Calculated properties

Calculations on ordered Sc0.5In0.5N [Pmmn] with TPSS yield an atomic volume of 12.2 Å³ per atom.
Calculations on D03 Fe3Ga with r²SCAN yield a minimum optical phonon frequency ω_min at the Γ point (imaginary modes negative) of 181.2 cm^-1.